[r2SCAN on HSE06 geometries] α-alumina (space group No. 167), ruthenium incorporated on the aluminum sublattice (RuAl), charge +1, spin 1, about C1 symmetry, nucleus: Ru with 6 O at 1.93 to 1.99 Å, part of the defect and with the most spin (remark: not checked against measurements): quadrupole coupling eQVzz/h of ¹⁰¹Ru = 233 MHz